DFT results

At the RPBE at r²SCAN's lattice level, B on C's site next to Si on C's site in C (Fd-3m) (charge +1, C3v symmetry) shows a mean separation of the defect's boron atom from 3 neighbouring carbon atoms of 1.527 Å.